Calculated properties

| Crystal | Space group | Case | Functional | Remark | Result |
|---|---|---|---|---|---|
| α-Al2O3 | R-3c | C on O's site next to Ge on Al's site, charge +1, spin 1, about C1 symmetry, nucleus: Al with 5 O at 1.79 to 1.99 Å and 1 C at 2.19 Å, 2.19 Å from the atom with the most spin | HSE06 hybrid DFT | the isotropic part lacks core polarization | principal ²⁷Al hyperfine value (smallest in size) 13.4 MHz; principal ²⁷Al hyperfine value (middle in size) 13.5 MHz; principal ²⁷Al hyperfine value (largest in size) 30.6 MHz |
| amorphous In-Ga-O with In:Ga = 2:1 | - | Ga atom (bonded to 4 O at 1.84 to 1.89 Å), defect-free, quenched sample 8 | LAK on r²SCAN geometries | such values missed their lab check; a learned potential made the glass | quadrupole coupling C_Q of ⁷¹Ga -13.8 MHz |